Calculated properties

r2SCAN predicts that holmium oxysulfide in P-3m1, trigonal has an ε<sub>∞</sub> of 4.75, an ε<sub>ion</sub> of 8.15, a real part of the refractive index of 2.18, a Δn of 0.010, an optical reflectivity at photon energies below E<sub>g</sub> of 0.138 and an electronic polarizability of 10.7 Å³ per formula unit.